Computed values

LDA predicts that ordered PtTe₀.₅Se₁.₅ [P2/m, No. 10] (remark: doubtful) has a DOS within ~0.4 eV of EF of 0.296 states/eV per atom.
optB88-vdW predicts that SnTiTe₄ [P2/m, No. 10] has a bulk modulus B0 of 29 GPa.
r2SCAN+D3(BJ)-ATM gives Mo₂Ta₂O₁₁ [R3̄m, No. 166] (at 4 GPa) a calculated band gap of 3.2 eV.
PBE+U predicts that MnNiCr2O6 [R3] has a lattice constant a of 5.064 Å and a lattice parameter c of 13.65 Å.
PBEsol predicts that Y2GeSiO7 [C2/m] (-1% uniaxial strain along [100]) has a distance from germanium to the furthest atom in its first coordination sphere of 1.753 Å and a mean transverse strain ε_trans of 0.445 %.
LDA predicts that Nb₃CN₂ [P3̄m1, No. 164] has a calculated band gap of 0.0 eV.
HSE06@PBE predicts that ordered Hg₀.₂₅Zn₀.₇₅S₀.₅Se₀.₅ [Pmm2, No. 25] has a calculated band gap of 1.6 eV.
PET-OMat-S+D3(BJ) (machine-learned potential) predicts that Al₂In₂BAs₅ [Cm, No. 8] (-3% biaxial strain in the (001) plane, other dimensions held) has a strain energy of 21.48 meV per atom and a half-trace of the in-plane stress tensor (compression negative) of -5.392 GPa.
PBE gives NbTi₂HfSi₄ [Pmmm, No. 47] (+2.4% biaxial strain in the (001) plane) a DOS within ~0.2 eV of EF of 0.595 states/eV per atom, a strain energy of 8.219 meV per atom and a half-trace of the in-plane stress tensor (compression negative) of 3.398 GPa.
PBE+D3(BJ) gives BiS₂ [C2/m, No. 12] (-1% biaxial strain in the (001) plane) an atomic volume of 23 Å3/atom.
PBE+U gives In₈CoGd₂ [P4/mmm, No. 123] an atomic volume of 24 Å3/atom.
PBEsol gives Ti6InAlC2 [P4/mmm] (+2.25% shear strain between [001] and [100]) a DOS within ~0.2 eV of EF of 0.622 states/eV per atom, a strain energy of 2.034 meV per atom and a τ of 2.025 GPa.
PBE gives NbSiC₂ [R3m, No. 160] a DOS within ~0.2 eV of EF of 0.463 states/eV per atom and an average vF of 3.358 10⁵ m/s.
PBE+D3(BJ) predicts that Sb₂Se₂Te [R3̄m, No. 166] (-2% biaxial strain in the (0001) plane) has a calculated minimum direct energy gap of 0.188 eV.
PET-OMat-S+D3(BJ) (machine-learned potential) gives HfSSe [P2/m] (+1.5% biaxial strain in the (100) plane) (remark: without LO-TO splitting) a highest Γ-point phonon frequency of 308 1/cm.
PBE predicts that NbAlLu₄O₁₀ [Cc, No. 9] (+3% biaxial strain in the (001) plane) has a distance from aluminum to the furthest atom in its first coordination sphere of 1.851 Å and a relative change in the (001) interplanar spacing of -2.014 %.